Within r2SCAN+U, Cu6CoO8 [Fm-3m, cubic] is found to have a calculated band gap E_g of the nonmetallic spin channel of 0.99 eV.